Simulation summary

r²SCAN gives CsDyMo2O8 in P2/c, No. 13 a Bader volume averaged over Cs sites of 36.6 Å^3, a Bader volume averaged over Dy sites of 12.9 Å^3, a Bader volume averaged over Mo sites of 10.0 Å^3 and a Bader volume averaged over O sites of 15.5 Å^3.